Zr5Si2Bi (I4/mcm) by DFT (r2SCAN) => root-mean-square Fermi velocity 2.39 10⁵ m/s, plasma frequency along a 2.30 eV, plasma frequency along b 2.30 eV, plasma frequency along c 2.64 eV